Simulation summary

compound; system; functional; remark; activation energy for permeation, from the gas phase to the top of the easiest path through the glass [eV]; Ea for diffusion (highest transition state on the easiest route through the glass vs. the most stable site) [eV]
amorphous SiO₂ network; one H2O molecule, at the migration bottleneck of one glass model, centred 1.96 Å from the nearest atom before gas insertion, tightest contact 2.01 Å from guest O to host Si; r2SCAN on r2SCAN+rVV10 geometries; "the same calculation in r2SCAN+rVV10 missed its lab check on average over such films; a learned potential made the glass; what the saddle joins is unconfirmed; the barrier is only a lower bound for its path"; 0.31; 0.61